## InGaZnO4 (indium gallium zinc oxide) [P2/m, no. 10], arsenic diffusing interstitially, with its cations ordered, path: the lowest for long-range travel along one line, charge +3
r2SCAN results
remark: a rival form or path lies close; not checked against measurements
lowest principal value of the elastic dipole difference, saddle point minus orientation-averaged ground state (positive = expansive): -4.9 eV
intermediate principal component of the activation elastic dipole, saddle point minus orientation-averaged ground state (positive if it expands the crystal): 2.3 eV
ΔP_max, largest principal elastic dipole of the transition state after subtracting the orientation-averaged ground-state dipole (positive for dilatation of the crystal): 8.1 eV

## aqueous cleavage of the B-N bond of B(NH2)(OH)-NHB(NH2)2 (a cluster model of boron nitride) by OH⁻, 3 additional explicit water molecules, 1 M etchant, associative mechanism
ωB97M-V/C-PCM//B3LYP-D4 results
remark: this method missed its lab check
ΔG of the reactant complex vs. separated reactants (25 °C): 28.4 kJ/mol
first transition-state free energy referenced to the reactants at infinite separation (boron–oxygen bond formation, 25 °C): 84.9 kJ/mol
Gibbs free energy of the first intermediate (adduct) relative to the separated reactants at 25 °C: 44.2 kJ/mol
G_rel of the 2nd TS (H transfer, 25 °C, reference: reactants at infinite separation): 75.1 kJ/mol
Gibbs free energy change from the separated reactants to the second intermediate, an adduct, at 25 °C: 61.6 kJ/mol
TS3 free energy vs. free reactants (B-N bond rupture, 25 °C): 59.8 kJ/mol

## gaseous PtOBr2⁺, doublet, cation of: dibromooxoplatinum
ωB97X-D3(BJ) results
net Hirshfeld charge on the Pt atom: 0.68 e
net Hirshfeld charge on the O atom: -0.04 e
partial charge per Br atom (Hirshfeld): 0.18 e
Hirshfeld spin population on the Pt atom: 0.36
Hirshfeld spin population on the O atom: 0.70
per-atom Br Hirshfeld spin population: -0.03

## single adatom of Ru at a step of type A (square microfacet) on Ru(0001), its edge row having Ti in every third site
RPBE results
remark: the adatom is metastable, as it's lower once it enters or rearranges the surface; the added element's arrangement is assumed
relative energy of the lower-edge step site (terrace = 0): -1.012 eV

## gas-phase reaction Hf(nPr)(OMe)3 → Hf(OMe)3 + nPr
PBE0-D3(BJ) results
Hf-C bond distance to the departing ligand in the reactant complex: 2.223 Å
Wiberg-Mayer bond order to the leaving group (total): 0.81
relaxed force constant (1/compliance constant) of the scissile bond: 187 N/m
q_Bader(LG), reactant (LG = leaving group): -0.56 e
electronic dissociation energy to unrelaxed fragments: 347 kJ/mol

## non-crystalline In–Ga–Zn oxide with [In]:[Ga]:[Zn] = 4:1:1, Ga atom (bonded to 5 O at 1.85 to 2.07 Å) (the higher in coupling of 2 such), defect-free quenched configuration #2
HSE06 on r2SCAN geometries results
remark: such values missed their lab check; a learned potential made the glass
⁷¹Ga NMR quadrupolar coupling parameter C_Q: -12.5 MHz

## amorphous In-Ga-Zn oxide (In:Ga:Zn = 5:1:3), O atom (bonded to 2 In, 1 Ga and 1 Zn; 3.07 Å from the defect) at an O vacancy holding one H (charge -1; as H on metal; the missing O was bonded to 2 In, 1 Ga and 1 Zn; nearest metals In at 1.8 Å, In at 1.9 Å, In at 2.7 Å, In at 3.3 Å and Ga at 3.6 Å)
LAK on r2SCAN geometries results
remark: such values missed their lab check; a learned potential made the glass; it may ionize in a larger cell; metals trap two of the electrons, and in HSE06 such forms are almost never as stable as charge +1
nuclear quadrupole coupling constant C_Q of ¹⁷O: -3.37 MHz

## Mn–I pair (neutral atoms, isolated), collision: head-on, energy: CM frame, electronic state: lowest found
scalar-relativistic r2SCAN results
remark: not checked against measurements
minimum approach distance at an energy of 1 eV: 1.924 Å
minimum approach distance at an energy of 3 eV: 1.825 Å
minimum approach distance at an energy of 10 eV: 1.637 Å
minimum approach distance at an energy of 30 eV: 1.407 Å
minimum approach distance at an energy of 100 eV: 1.120 Å
minimum approach distance at an energy of 300 eV: 0.867 Å

## Mn on the Ti site at the 180° ferroelectric domain wall on the (100) plane in tetragonal PbTiO3, SrTiO3-clamped a and b axes, net charge 0 on the defect, crystal coordinates (0.5, 0.5, 0.5) in the non-polar parent cell, defect density on the wall 1 per 65 Å², wall moving as a whole flat front
HSE06 on r2SCAN+rVV10 geometries results
remark: not checked against measurements; may not be converged with the cell's length
domain-wall step barrier through the defect, easier direction: 0.460 eV
barrier to the wall stepping through the defect in the less favourable direction: 0.460 eV
E_a for domain-wall motion past the defect (overall, easy direction): 0.519 eV
overall DW propagation barrier across the defect site (harder direction): 0.520 eV
energy barrier for moving the defect-free domain wall over the same wall area: 0.402 eV

## gaseous Mo(NtBu)Br, name: bromo(tert-butylimido)molybdenum
ωB97X-D3(BJ) results
zero-point energy: 3.479 eV

## BN [F-43m], Ni on B's site, in its lowest form at each charge
HSE06 results
remark: not checked against measurements
formation energy relative to the unstrained crystal at -1.5% hydrostatic volume strain, defect charge 0: 328 meV
formation energy relative to the unstrained crystal at +1.5% hydrostatic volume strain, defect charge 0: -319 meV
ΔE_f at -2% biaxial strain in the (001) plane, lowest-energy defect orientation, q = 0: 675 meV
ΔE_f at +2% biaxial strain in the (001) plane, lowest-energy defect orientation, q = 0: -666 meV
formation energy at -1% strain under [110] uniaxial stress relative to the unstrained crystal, charge state 0, energetically most favourable orientation: 169 meV
formation energy at +1% strain under [110] uniaxial stress relative to the unstrained crystal, charge state 0, energetically most favourable orientation: -170 meV

## Rh [Fm-3m, no. 225], vacancy-mediated silicon diffusion, replacing rhodium, with a rhodium-site vacancy as its partner
r2SCAN results
QTAIM (Bader) net atomic charge of Si at the saddle point: 1.02 e
Si magnetic moment at the saddle point: 0.0 μ_B
transition-state relaxation volume: -3.9 Å^3
minimum Si-Rh distance at the transition state: 2.28 Å

## SiHCl(ads) → SiCl(ads) + H(ads) on the Ir(111) surface
r2SCAN+rVV10//rev-vdW-DF2 results
remark: not checked against measurements
ΔE_rxn (species adsorbed separately): -0.82 eV

## a-HfO2 (6.7 OH/nm²), reaction [C4H9S]* + MoCl5 → Cl* + [C4H9S]MoCl4 at a full inhibitor layer of butanethiol (bound by BuSH + OH* → C4H9S* + H2O; 3.3 per nm²), lateral cell area: 1.19 nm²
optB88-vdW//r2SCAN+rVV10 results
remark: not checked against measurements; one patch of a glass that a learned potential made; the separated products may be too high
overall energy change of reaction from isolated reactants to isolated products: -0.60 eV

## the reaction CHCCHCHCHC* → CCHCHCHC* + CH* on Ru/Si-terminated CsCl-type RuSi(110)
harmonic transition-state theory on RPBE//rev-vdW-DF2 results
remark: the barrier may be too low, as DFT didn't follow the whole path
lg(k_fwd/s⁻¹) at 200 °C: -4.4
lg(k_fwd/s⁻¹) at 300 °C: -1.4
lg(k_fwd/s⁻¹) at 400 °C: 0.8
log10 of the reverse rate constant in s⁻¹ at 300 °C, per site at unit coverages: 5.3

## quartz (SiO2) [P3221, no. 154], copper interstitial defect next to carbon substituting for silicon, lowest-energy structure taken separately for each charge
HSEsol results
remark: not checked against measurements
(+/0) donor level above the valence band: 4.99 eV
d(E_T − E_V)/dp, +1/0 level: 356 meV/GPa
pressure coefficient of the energy separation from the (+1/0) level up to the CBM: -252 meV/GPa

## Gd-doped antipolar orthorhombic Pbca Hf0.5Zr0.5O2 with 6.25% Gd on the cation sites and 1.56% charge-compensating O vacancies on the O sites, in-plane lattice fixed to the polar phase's (001) plane at 0% biaxial strain, most stable orientation of this phase, one Hf15Zr15Gd2O63 special quasirandom structure
PBEsol results
remark: not checked against measurements
energy above the polar Pca2_1 film: -8.1 meV per formula unit

## gaseous HfCl3(NEt2)⁺, doublet, cation of: trichloro(diethylamido)hafnium
ωB97X-D3(BJ) results
net Hirshfeld charge on the Hf atom: 0.74 e
partial charge per Cl atom (Hirshfeld): -0.10 e
net Hirshfeld charge on the diethylamide ligand: 0.56 e
Hirshfeld spin population on the Hf atom: 0.04
per-atom Cl Hirshfeld spin population: 0.01
Hirshfeld spin population on the NEt2 ligand: 0.94

## β-Ga2O3, tungsten substituting for gallium, charge +3, on the Ga site with 6 O at 1.94 to 2.07 Å, atom: O with 1 W at 1.86 Å and 2 Ga at 1.94 to 2.19 Å, 1.9 Å from the defect
PBEsol ΔSCF on r2SCAN geometries results
remark: such values missed their lab check
ΔE_B(O 1s) relative to the same site in the perfect lattice: 2.07 eV
O 1s BE shift referenced to the mean over O sites in the pristine host: 1.85 eV

## non-crystalline In–Ga–Zn oxide with [In]:[Ga]:[Zn] = 1:1:2, O atom (bonded to 1 In, 1 Ga and 2 Zn; 3.07 Å from the defect) at interstitial H (charge -1; as a hydroxyl; nearest metals Ga at 2.5 Å, In at 2.7 Å, Ga at 2.8 Å, In at 3.0 Å and Zn at 3.1 Å)
HSE06 on r2SCAN geometries results
remark: such values missed their lab check; a learned potential made the glass; the structure isn't a minimum in HSE06; metals trap two of the electrons, and in HSE06 such forms are almost never as stable as charge +1; includes a lasting rearrangement of the glass
nuclear quadrupole coupling constant C_Q of ¹⁷O: 2.60 MHz

## Al(CH3)2* + Ti(CH3)Cl3* ⟶ Al(CH3)2Cl* + Ti(CH3)Cl2* step at the Al-terminated γ-TiAl (110) slab
optB88-vdW//rev-vdW-DF2 results
remark: this method puts whole depositions too far uphill
ΔE_rxn (species adsorbed separately): 0.11 eV

## clean (100)-oriented TiN surface, reaction Ru(EtCp)2 → C14H17Ru* + H* (by C-H scission, on the surface's metal atoms; Ru(EtCp)2 = bis(ethylcyclopentadienyl)ruthenium) at a full inhibitor layer of hexafluoroacetylacetone (enol) (bound by Hhfac → C5HO2F6* + ½ H2; 2.8 per nm²), supercell area 1.78 nm², p_gas = 10 Pa
transition-state theory on optB88-vdW//r2SCAN+rVV10 results
remark: not checked against measurements; from a constrained structure, not a true saddle; its electronic state is in doubt; the final products' energy is unknown; with estimated vibrations
log10(net TOF / s⁻¹) at 150 °C, without competing reactions: -31.8
log10(net TOF / s⁻¹) at 250 °C, without competing reactions: -25.9
log10(net TOF / s⁻¹) at 350 °C, without competing reactions: -21.9

## CuAu-I Ga0.5Al0.5As, sodium interstitial defect, chemically ordered alloy, elemental reservoirs (Δμ_i = 0 for all species)
rev-vdW-DF2 with HSE06 band edges results
remark: a lower state may be missing; not checked against measurements
defect formation energy with E_F halfway between the VBM and CBM: 0.87 eV
thermodynamically stable charge state at E_F = E_VBM + E_g/2: 1 e

## amorphous In-Ga-Zn oxide (In:Ga:Zn = 1:1:4), metal with a share of the trapped electrons at interstitial H (charge -1; with two electrons trapped on metals)
HSE06 ΔSCF on r2SCAN geometries results
remark: not checked against measurements; a learned potential made the glass; most sites may ionize in a larger cell; some sites include a lasting rearrangement of the glass; most sites are probably less stable than at charge +1
1σ spread of the Zn 2p core-level binding-energy shift over 9 sites where that atom is Zn: 0.27 eV

## oxygen-vacancy–hydrogen complex near the interface of an amorphous HfO2 film on amorphous InGaZn4O7, a-HfO2 side of interface 1, d = 1.8 Å
HSE06 results
remark: one site in one model; the defect moves or rebonds away from this site; a lower structure may be missing; the passivant doesn't stay bonded at the defect; not checked against measurements
dissociation energy for release of a free H atom, E_F = E_VBM of a-InGaZn4O7: 5.39 eV
dissociation energy for release of a free H atom, E_F at midgap of a-InGaZn4O7: 4.15 eV
detachment energy of hydrogen as a free atom when the Fermi level lies at the conduction band edge of amorphous InGaZn4O7: 2.91 eV

## gaseous PbBr⁻, triplet, anion of: lead monobromide
PBE0-D3(BJ)//ωB97X-D3(BJ) results
remark: the singlet is spin-contaminated, so the true gap is probably about twice this
ΔE_elec(singlet − triplet): 0.24 eV

## amorphous RuO2 film on Ru(0001) bearing 3.8 OH/nm² (model of the native oxide on Ru), reaction H2 → H* + H*, lateral cell area: 1.57 nm²
rev-vdW-DF2//r2SCAN+rVV10 results
remark: r2SCAN+rVV10 missed its lab check on barriers; its electronic state is in doubt; one patch of a glass that a learned potential made
activation energy from the adsorbed state: 0.05 eV
energy of the transition state with respect to the separated reactants: -0.10 eV

## 4H-SiC, hydrogen interstitial defect next to chlorine substituting for carbon, 4H polytype, charge -1, spin 1/2, on the hexagonal site of C, about C1 symmetry, nucleus: Si with 4 C at 1.88 to 1.89 Å, 2.65 Å from the atom with the most spin
DD-PBE0 on HSE06 geometries results
integrated spin magnetization in the atom's Voronoi volume: 0.055 electrons

## H_i at the SiO2/GaN interface for both polarities of GaN, depth 5.0 Å in GaN from interface 1 between Ga-face (0001) GaN and SiO2, coordinated by 1 N at q = +1, by 3 Ga at q = -1
TASK results
remark: one site in one model; shallow levels aren't counted
equilibrium charge state with E_F = E_VBM of GaN: 1 e
stable defect charge state at E_F = E_C of GaN: -1 e

## surface-hydroxylated anatase TiO2(001) (4.7 OH_t/nm²), N atom (in C4H13N2OTi; bonded to 2 C and Ti; one of 2 alike) of the adsorbed product of the step O-Ti(NMe2)3* + H2O → O-Ti(NMe2)2(OH)* + HNMe2 (earlier: Ti(NMe2)4 binds at O-H and loses NMe2 as HNMe2), areal coverage of 0.78 per square nanometer
r2SCAN on r2SCAN+rVV10 geometries results
remark: the real surface's full reconstruction is left out; the product may have lower forms
Bader atomic charge q(N) in the electronic ground state: -1.23 e
Bader atomic charge q(N) in the core-hole final state, hole charge counted: -1.19 e
increase in the adsorbate's Bader electron population with the core hole (an overestimate of the charge transfer): 0.19
full span of initial-state N 1s XPS shifts within the set of like atoms (highest − lowest): 0.23 eV

## bare (110)-oriented molybdenum surface, surface Mo atom (bonded to 10 Mo, and to Co of the adsorbate; 0.1 Å above the adsorbate-free surface's top heavy atom; one of 3 alike) beside the adsorbed product of the step Co(C5H5)(CO)* → Co(C5H5)* + CO* (earlier: CoCp(CO)2 dissociates at its bond to CO), areal coverage of 0.89 per square nanometer
r2SCAN on r2SCAN+rVV10 geometries results
remark: the product may have lower forms
Bader atomic charge q(Mo) in the electronic ground state: 0.11 e
Bader atomic charge q(Mo) in the core-hole final state, hole charge counted: -0.36 e
full span of initial-state Mo 3d5/2 XPS shifts within the set of like atoms (highest − lowest): 0.11 eV

## tetragonal SnO2 (P42/mnm) with 3.12% of the O atoms replaced by Cl (1.7×10²¹ cm⁻³), periodic neutral dopants on C_2v sites, pristine r2SCAN cell, no SOC
TASK on r2SCAN geometries results
remark: the same calculation in HSE06 missed its lab check; another form is close in energy, and other methods may prefer it
optical effective mass for E ∥ c (pure host, rigid bands, equal electron count): 0.406 m_0
basal-plane (⊥ c) electron conductivity mass of the pristine host under equivalent rigid-band n-type doping: 0.490 m_0